## VTaC<sub>2</sub> (space group P4/mmm), (1 1 0)-oriented surface, 6.5-Å-thick slab
DFT (r2SCAN) results
workfunction: 3.76 eV

## BaAg2Ga (space group R-3m), (11-20) surface, 9.1 Å film
optB88-vdW results
workfunction: 3.08 eV

## ordered Nb<sub>0.5</sub>Ta<sub>0.5</sub>C (space group P4/mmm), (1 1 0)-oriented surface, 4.4-Å-thick slab
DFT (PBEsol) results
workfunction: 3.44 eV

## MoNb₂CN₂ (space group P-6m2), (11-20)-oriented surface, film thickness 8.9 Å
DFT (r2SCAN) results
workfunction: 4.17 eV

## RuCo6 (space group C2/m), (001) surface, 16.4 Å film
DFT (PBEsol) results
workfunction: 4.28 eV

## niccolite (nickel monoarsenide), (11-20)-oriented surface, 9.1-Å-thick slab
DFT (r2SCAN) results
workfunction: 5.02 eV

## hafnium(IV) telluride (space group P-3m1), freestanding sheet, 4-layer slab
PBE+D3(BJ) results
workfunction: 4.76 eV

## nickel monosilicide (space group Pmmn), (0 1 0)-oriented surface, 9.8-Å-thick slab
PW91 results
workfunction: 4.94 eV
experimental value: NiSi (Pnma): work function = 4.82 eV